At the DFT-r2SCAN level, interstitial H (charge 0; as H on metal; nearest metals Zn at 1.7 Å, Zn at 1.7 Å, Zn at 2.6 Å, Zn at 2.7 Å and Zn at 3.0 Å) in amorphous InGaZnO4 (cooled at 270 K/ps) (remark: not checked against measurements; a learned potential made the glass; this form is never the stable one in HSE06) shows a standard deviation σ of the entire In, Ga and H hyperfine pattern in ESR of 9.9 mT, an overall ESR hyperfine broadening from In, Ga and H nuclei (standard deviation σ, single dominant nucleus excluded) of 3.1 mT and a spin-density participation ratio normalised to a cell of about 170 atoms of 0.048.
At the PBE0-D3(BJ)//ωB97X-D3(BJ) level, the gas-phase dissociation Al(vinyl)2 → Al(vinyl) + C2H3 (remark: not checked against measurements) shows a bond dissociation energy at 0 K of 2.32 eV.
According to ωB97M-V//ωB97X-D3(BJ), gaseous Rh(acac)(C2H4) (name: (acetylacetonato)(ethylene)rhodium) has a Rh(4d) character of the attached electron's orbital at the anion's equilibrium geometry of 95 % and an RMS orbital radius of the additional electron in the relaxed negative ion of 1.2 angstrom.
At the ωB97M-V//ωB97X-D3(BJ) level, the gas-phase DEA pathway from CoO(OH)2 to the fragment anion OH⁻ and its neutral counterpart CoO(OH) (remark: not checked against measurements; the double hybrid and the other functionals disagree) shows a thermochemical threshold Eth(0 K) of 0.36 eV.
According to r²SCAN+rVV10 with HSE06 band edges, copper at the aluminum position in ordered In0.75Al0.25As in P-43m (an ordered alloy) (remark: this method missed its lab check) has a highest stable charge q of 0.00 e and a lowest charge state that is stable of -2 e.
At the rev-vdW-DF2 level, Ru in place of one Ti atom in the top plane of the Ti(0001) surface (remark: this method missed its lab check on pure metals; magnetic, but relaxed without spin) shows an energy to replace one titanium atom with ruthenium using the elemental solids as reservoirs of -0.87 eV and a ΔE_seg (this site minus the equivalent site at 4.5 Å depth) of -0.29 eV.
At the DFT-r2SCAN level, the Σ43 (335)[1-10] symmetric tilt grain boundary in rock-salt TiN (remark: not checked against measurements) shows a work of separation, W_sep of 3.55 J/m^2.
According to HSE06-D3(BJ)//r²SCAN+rVV10, the reaction Ru(tmm)(CO)3 → Ru(tmm)(CO)2* + CO (Ru(tmm)(CO)3 = tricarbonyl(trimethylenemethane)ruthenium) at a full inhibitor layer of 2,2,6,6-tetramethyl-3,5-heptanedione (enol) (bound by Hthd + NH2* → C11H19O2* + NH3; 1.7 per nm²), less one molecule per cell, on amorphous Si3N4 with 4.3 NH2 and 4.3 NH per nm² (1.16 nm² cell) (remark: not checked against measurements; its edge-sharing tetrahedra may be unusually reactive; one patch of a glass that a learned potential made; the reference layer relaxed to a lower form; the slab has a lower form) has an apparent activation energy relative to the separated reactants of 1.05 eV, an activation energy from the adsorbed state of 1.84 eV, a transition-state energy difference between the inhibited and uninhibited surfaces (inhibited − uninhibited, each at its best site) of 0.21 eV, a ΔE_rxn (separated reactants → adsorbed products) of 0.44 eV and a reaction energy to the fully separated products, referenced to the separated reactants of 0.72 eV.